First-principles data

At the DFT (LDA) level, Fe1 Ni1 Pt2 in P4/mmm, #123 shows a mean density of states in a window of roughly ±0.2 eV centred on E$_{F}$ of 0.959 states/eV per atom, a ⟨v$_{F}$⟩ of 3.228 10⁵ m/s, a spin polarization near E$_{F}$ of -57.58 % and a highest spin magnetic moment among all atomic sites of 3.089 μB. According to PBE+U, Co3 F2 Nb4 O12 in R$\bar{3}$m, #166 has an average volume per atom of 13.2 Å3/atom. According to HSE06@PBE, InGaSe2 in P-6m2 has a computed bandgap energy of 1.06 eV. According to DFT (r2SCAN), zincblende tin carbide has a structural energy difference relative to the P63mc form of 1.61 meV per atom. At the DFT (PBE) level, Cd4 Co1 Pr1 in Pmma, #51 shows an average volume per atom of 22.2 Å3/atom. According to PBE0, Mo1 Se2 Te2 W1 in P3m1, #156 has a computed E$_{g}$^dir of 2.412 eV. At the DFT (PBEsol) level, a two-dimensional crystal of germanium monosulfide (GeS) (-0.8% uniaxial strain in its plane, at right angles to a shortest lattice vector) shows a hole effective mass (harmonic mean over directions) of 0.179 mₑ, an energy difference ΔE with respect to the unstrained lattice of 0.145 meV per atom and a uniaxial stress (tension positive) of -0.116 N/m. At the hybrid DFT (HSE06) level, TiO2 in P63/mmc shows a computed E$_{g}$^dir of 4.875 eV. In the lab, TiO2 (anatase, I41/amd) shows a smallest direct gap of 3.5 eV.